{"formula": "3C-silicon carbide", "sg": "F4̄3m", "case": "Zr_Si, neutral", "xc": "HSE06 (partly with r²SCAN force constants) + T-matrix and Boltzmann transport", "remark": "the same calculation in r2SCAN missed its lab check; may not be converged in the phonon mesh; rough, as it's largely extrapolated to long waves; from a small supercell, whose images affect the defect strongly", "lattice thermal conductivity at room temperature for a defect concentration of 1 × 10²¹ cm⁻³ [W m⁻¹ K⁻¹]": 75.0}
{"formula": "B3 aluminum phosphide", "case": "Y_Al, neutral", "xc": "HSE06 (partly with r²SCAN force constants) + T-matrix and Boltzmann transport", "remark": "the same calculation in r2SCAN missed its lab check; from a small supercell, whose images affect the defect strongly", "κ_lat(300 K) at a defect concentration of 1×10¹⁷ cm⁻³ [W m⁻¹ K⁻¹]": 104, "phonon thermal conductivity at room temperature and a defect density of 1 × 10¹⁸ cm⁻³ [W m⁻¹ K⁻¹]": 98.9, "lattice thermal conductivity κ_l (300 K, 1e19 defects/cm³) [W m⁻¹ K⁻¹]": 80.1, "lattice thermal conductivity at room temperature for a defect concentration of 1 × 10²⁰ cm⁻³ [W m⁻¹ K⁻¹]": 43.3, "lattice thermal conductivity at room temperature for a defect concentration of 1 × 10²¹ cm⁻³ [W m⁻¹ K⁻¹]": 14.9}
{"formula": "α-aluminum oxide", "case": "Zr_Al, charge +1, no free-carrier scattering, 1e20 defects/cm³, averaged over directions", "xc": "r²SCAN + T-matrix and Boltzmann transport", "remark": "this method missed its lab check on dopants that give free carriers", "κ_L (300 K, defect mass perturbation only) [W m⁻¹ K⁻¹]": 32.1}
{"formula": "m-zirconium dioxide", "case": "B_Zr, charge -1, B relaxed off the site, like an interstitial beside a vacancy, no free-carrier scattering, 1e20 defects/cm³, axes a < b < c", "xc": "PBEsol (partly with r²SCAN force constants) + T-matrix and Boltzmann transport", "remark": "the same calculation in r2SCAN missed its lab check on dopants that give free carriers; the defect's scattering is probably a little low; the host's anharmonic force constants fit less well than usual", "lattice thermal conductivity κ_lat in the [100] direction at room temperature [W m⁻¹ K⁻¹]": 8.14, "b-axis lattice thermal conductivity κ_lat at room temperature [W m⁻¹ K⁻¹]": 9.56, "lattice thermal conductivity perpendicular to the ab plane at room temperature [W m⁻¹ K⁻¹]": 7.35}
{"formula": "silicon", "case": "N_Si, charge -1, N relaxed off the site, no free-carrier scattering, 1e20 defects/cm³", "xc": "HSE06 (partly with r²SCAN force constants) + T-matrix and Boltzmann transport", "remark": "the same calculation in r2SCAN missed its lab check on dopants that give free carriers; from a small supercell, whose images affect the defect strongly", "κ_L (300 K, defect mass perturbation only) [W m⁻¹ K⁻¹]": 158, "lattice thermal conductivity at room temperature with defect scattering from force-constant changes only [W m⁻¹ K⁻¹]": 71.2}
{"formula": "wurtzite GaN", "sg": "P63mc", "case": "As on Ga's site, neutral, 1e20 defects/cm³, averaged over directions", "xc": "r²SCAN + T-matrix and Boltzmann transport", "remark": "this method missed its lab check", "lattice thermal conductivity κ_L at room temperature for a boundary mean free path of 20 nm [W m⁻¹ K⁻¹]": 16.1, "lattice thermal conductivity κ_L at room temperature for a boundary mean free path of 100 nm [W m⁻¹ K⁻¹]": 34.5, "lattice thermal conductivity κ_L at room temperature for a boundary mean free path of 1000 nm [W m⁻¹ K⁻¹]": 63.6}
{"formula": "rutile tin dioxide", "sg": "P4₂/mnm", "case": "Y_Sn, charge -1, no free-carrier scattering, 1e20 defects/cm³, averaged over directions", "xc": "PBEsol (partly with r²SCAN force constants) + T-matrix and Boltzmann transport", "remark": "the same calculation in r2SCAN missed its lab check on dopants that give free carriers", "κ_L (300 K, defect mass perturbation only) [W m⁻¹ K⁻¹]": 37.3}
{"formula": "aluminum nitride", "case": "As_Al, neutral, 1e20 defects/cm³", "xc": "HSE06 (partly with r²SCAN force constants) + T-matrix and Boltzmann transport", "remark": "the same calculation in r2SCAN missed its lab check", "κ_lat perpendicular to c at room temperature [W m⁻¹ K⁻¹]": 119, "lattice contribution to the thermal conductivity in the c direction at room temperature [W m⁻¹ K⁻¹]": 116}
{"formula": "indium phosphide", "case": "Ta_In, charge +2, no free-carrier scattering, 1e20 defects/cm³", "xc": "PBEsol (partly with r²SCAN force constants) + T-matrix and Boltzmann transport", "remark": "the same calculation in r2SCAN missed its lab check on dopants that give free carriers; the defect's scattering is probably a little low; from a small supercell, whose images affect the defect strongly", "lattice thermal conductivity κ_L at room temperature for a boundary mean free path of 20 nm [W m⁻¹ K⁻¹]": 3.22, "lattice thermal conductivity κ_L at room temperature for a boundary mean free path of 100 nm [W m⁻¹ K⁻¹]": 6.42, "lattice thermal conductivity κ_L at room temperature for a boundary mean free path of 1000 nm [W m⁻¹ K⁻¹]": 11.8}
{"formula": "cubic boron arsenide", "sg": "F4̄3m", "case": "C_As, charge -1, no free-carrier scattering, 1e20 defects/cm³", "xc": "HSE06 (partly with r²SCAN force constants) + T-matrix and Boltzmann transport", "remark": "the same calculation in r2SCAN missed its lab check on dopants that give free carriers; from a small supercell, whose images affect the defect strongly", "κ_L (300 K, defect mass perturbation only) [W m⁻¹ K⁻¹]": 241, "lattice thermal conductivity at room temperature with defect scattering from force-constant changes only [W m⁻¹ K⁻¹]": 375}
{"formula": "zinc-blende InAs", "sg": "F-43m", "case": "Se on As's site, charge +1, no free-carrier scattering", "xc": "r²SCAN + T-matrix and Boltzmann transport", "remark": "this method missed its lab check on dopants that give free carriers; the defect's scattering is probably a little low; the host's gap nearly or wholly closes in this functional", "κ_lat(300 K) at a defect concentration of 1×10¹⁷ cm⁻³ [W m⁻¹ K⁻¹]": 24.2, "phonon thermal conductivity at room temperature and a defect density of 1 × 10¹⁸ cm⁻³ [W m⁻¹ K⁻¹]": 24.1, "lattice thermal conductivity κ_l (300 K, 1e19 defects/cm³) [W m⁻¹ K⁻¹]": 23.7, "lattice thermal conductivity at room temperature for a defect concentration of 1 × 10²⁰ cm⁻³ [W m⁻¹ K⁻¹]": 20.9, "lattice thermal conductivity at room temperature for a defect concentration of 1 × 10²¹ cm⁻³ [W m⁻¹ K⁻¹]": 13.0}
{"formula": "monoclinic HfO2", "sg": "P21/c", "case": "F on O's site, threefold O site, charge -1, no free-carrier scattering, 1e20 defects/cm³, averaged over directions", "xc": "r²SCAN + T-matrix and Boltzmann transport", "remark": "this method missed its lab check on dopants that give free carriers; the defect's scattering is probably a little low; the change in the bonds probably reaches beyond the atoms calculated; the host's anharmonic force constants fit less well than usual; sensitive to a small gap between the defect's levels", "lattice thermal conductivity κ_L at room temperature for a boundary mean free path of 20 nm [W m⁻¹ K⁻¹]": 4.76, "lattice thermal conductivity κ_L at room temperature for a boundary mean free path of 100 nm [W m⁻¹ K⁻¹]": 7.18, "lattice thermal conductivity κ_L at room temperature for a boundary mean free path of 1000 nm [W m⁻¹ K⁻¹]": 9.94}
{"formula": "ZnInGaO4", "sg": "R3m", "case": "Sb on In's site, ordered model, charge +2, no free-carrier scattering, 1e20 defects/cm³, averaged over directions", "xc": "PBEsol (partly with r²SCAN force constants) + T-matrix and Boltzmann transport", "remark": "the same calculation in r2SCAN missed its lab check on dopants that give free carriers; the real, disordered material conducts heat much less well", "κ_L (300 K, defect mass perturbation only) [W m⁻¹ K⁻¹]": 23.2}
{"formula": "beta-silicon nitride", "sg": "P6₃/m", "case": "Pt_Si, charge -4, Pt relaxed off the site, no free-carrier scattering, 1e20 defects/cm³, averaged over directions", "xc": "r²SCAN + T-matrix and Boltzmann transport", "remark": "this method missed its lab check on dopants that give free carriers; the defect's scattering is probably a little low; this method makes the pure crystal's conductivity far too high", "lattice thermal conductivity at room temperature with defect scattering from force-constant changes only [W m⁻¹ K⁻¹]": 81.4}
{"formula": "wurtzite beryllium oxide", "case": "Cr_Be, charge -1, 5 unpaired electrons, no free-carrier scattering, averaged over directions", "xc": "HSE06 (partly with r²SCAN force constants) + T-matrix and Boltzmann transport", "remark": "the same calculation in r2SCAN missed its lab check on dopants that give free carriers; the defect's scattering is probably a little low; leaves out scattering by the defect's spin or reorientation", "κ_lat(300 K) at a defect concentration of 1×10¹⁷ cm⁻³ [W m⁻¹ K⁻¹]": 381, "phonon thermal conductivity at room temperature and a defect density of 1 × 10¹⁸ cm⁻³ [W m⁻¹ K⁻¹]": 373, "lattice thermal conductivity κ_l (300 K, 1e19 defects/cm³) [W m⁻¹ K⁻¹]": 318, "lattice thermal conductivity at room temperature for a defect concentration of 1 × 10²⁰ cm⁻³ [W m⁻¹ K⁻¹]": 158, "lattice thermal conductivity at room temperature for a defect concentration of 1 × 10²¹ cm⁻³ [W m⁻¹ K⁻¹]": 42.8}
{"formula": "zinc-blende AlAs", "sg": "F-43m", "case": "C on As's site, charge -1, no free-carrier scattering, 1e20 defects/cm³", "xc": "HSE06 (partly with r²SCAN force constants) + T-matrix and Boltzmann transport", "remark": "the same calculation in r2SCAN missed its lab check on dopants that give free carriers", "κ_L (300 K, defect mass perturbation only) [W m⁻¹ K⁻¹]": 58.7}
{"formula": "MgO", "sg": "Fm-3m", "case": "Sb on Mg's site, charge +1, no free-carrier scattering, 1e20 defects/cm³", "xc": "PBEsol (partly with r²SCAN force constants) + T-matrix and Boltzmann transport", "remark": "the same calculation in r2SCAN missed its lab check on dopants that give free carriers; the defect's scattering is probably a little low", "lattice thermal conductivity at room temperature with defect scattering from force-constant changes only [W m⁻¹ K⁻¹]": 41.2}
{"formula": "zinc-blende Ge₀.₅Si₀.₅", "sg": "F4̄3m", "case": "N_Ge, ordered model, neutral, 1 unpaired electron, N relaxed off the site", "xc": "PBEsol (partly with r²SCAN force constants) + T-matrix and Boltzmann transport", "remark": "the same calculation in r2SCAN missed its lab check; leaves out scattering by the defect's spin or reorientation; from a small supercell, whose images affect the defect strongly; the real, disordered material conducts heat much less well", "κ_lat(300 K) at a defect concentration of 1×10¹⁷ cm⁻³ [W m⁻¹ K⁻¹]": 108, "phonon thermal conductivity at room temperature and a defect density of 1 × 10¹⁸ cm⁻³ [W m⁻¹ K⁻¹]": 105, "lattice thermal conductivity κ_l (300 K, 1e19 defects/cm³) [W m⁻¹ K⁻¹]": 82.9, "lattice thermal conductivity at room temperature for a defect concentration of 1 × 10²⁰ cm⁻³ [W m⁻¹ K⁻¹]": 38.7, "lattice thermal conductivity at room temperature for a defect concentration of 1 × 10²¹ cm⁻³ [W m⁻¹ K⁻¹]": 13.5}
{"formula": "wurtzite ZnO", "sg": "P63mc", "case": "As on Zn's site, charge +3, no free-carrier scattering, 1e20 defects/cm³", "xc": "PBEsol (partly with r²SCAN force constants) + T-matrix and Boltzmann transport", "remark": "the same calculation in r2SCAN missed its lab check on dopants that give free carriers; the defect's scattering is probably a little low", "κ_lat perpendicular to c at room temperature [W m⁻¹ K⁻¹]": 25.2, "lattice contribution to the thermal conductivity in the c direction at room temperature [W m⁻¹ K⁻¹]": 26.8}
{"formula": "aluminum antimonide", "case": "Si_Sb, charge -1, no free-carrier scattering, 1e20 defects/cm³", "xc": "r²SCAN + T-matrix and Boltzmann transport", "remark": "this method missed its lab check on dopants that give free carriers", "κ_L (300 K, defect mass perturbation only) [W m⁻¹ K⁻¹]": 33.5}
{"formula": "β-Ga2O3", "sg": "C2/m", "case": "C on Ga's site, tetrahedral Ga site, charge +1, C relaxed off the site, no free-carrier scattering, 1e20 defects/cm³, axes b < c < a", "xc": "HSE06 (partly with r²SCAN force constants) + T-matrix and Boltzmann transport", "remark": "the same calculation in r2SCAN missed its lab check on dopants that give free carriers; the defect's scattering is probably a little low", "lattice thermal conductivity κ_lat in the [100] direction at room temperature [W m⁻¹ K⁻¹]": 10.0, "b-axis lattice thermal conductivity κ_lat at room temperature [W m⁻¹ K⁻¹]": 15.7, "lattice thermal conductivity perpendicular to the ab plane at room temperature [W m⁻¹ K⁻¹]": 13.7}
{"formula": "BN", "sg": "F-43m", "case": "Cl on N's site, charge +1, 1 unpaired electron, no free-carrier scattering, 1e20 defects/cm³", "xc": "PBEsol (partly with r²SCAN force constants) + T-matrix and Boltzmann transport", "remark": "the same calculation in r2SCAN missed its lab check on dopants that give free carriers; the defect's scattering is probably a little low; leaves out scattering by the defect's spin or reorientation; rough, as a distortion around the defect is nearly unstable; rough, as it relaxed to another structure than r2SCAN's; that move may be an artifact of one k-point", "lattice thermal conductivity at room temperature with defect scattering from force-constant changes only [W m⁻¹ K⁻¹]": 416}
{"formula": "gallium arsenide", "case": "Cu_Ga, charge -2, no free-carrier scattering", "xc": "PBEsol (partly with r²SCAN force constants) + T-matrix and Boltzmann transport", "remark": "the same calculation in r2SCAN missed its lab check on dopants that give free carriers; the defect's scattering is probably a little low; the change in the bonds probably reaches beyond the atoms calculated", "κ_lat(300 K) at a defect concentration of 1×10¹⁷ cm⁻³ [W m⁻¹ K⁻¹]": 35.9, "phonon thermal conductivity at room temperature and a defect density of 1 × 10¹⁸ cm⁻³ [W m⁻¹ K⁻¹]": 35.9, "lattice thermal conductivity κ_l (300 K, 1e19 defects/cm³) [W m⁻¹ K⁻¹]": 35.1, "lattice thermal conductivity at room temperature for a defect concentration of 1 × 10²⁰ cm⁻³ [W m⁻¹ K⁻¹]": 30.2, "lattice thermal conductivity at room temperature for a defect concentration of 1 × 10²¹ cm⁻³ [W m⁻¹ K⁻¹]": 18.2}
{"formula": "diamond-cubic Ge", "sg": "Fd-3m", "case": "As on Ge's site, charge +1, no free-carrier scattering, 1e20 defects/cm³", "xc": "PBEsol (partly with r²SCAN force constants) + T-matrix and Boltzmann transport", "remark": "the same calculation in r2SCAN missed its lab check on dopants that give free carriers; the host's gap nearly or wholly closes in this functional", "κ_L (300 K, defect mass perturbation only) [W m⁻¹ K⁻¹]": 49.9, "lattice thermal conductivity at room temperature with defect scattering from force-constant changes only [W m⁻¹ K⁻¹]": 48.0}
{"formula": "zinc-blende boron phosphide", "sg": "F4̄3m", "case": "O_P, charge +1, no free-carrier scattering, 1e20 defects/cm³", "xc": "PBEsol (partly with r²SCAN force constants) + T-matrix and Boltzmann transport", "remark": "the same calculation in r2SCAN missed its lab check on dopants that give free carriers", "κ_L (300 K, defect mass perturbation only) [W m⁻¹ K⁻¹]": 404, "lattice thermal conductivity at room temperature with defect scattering from force-constant changes only [W m⁻¹ K⁻¹]": 196}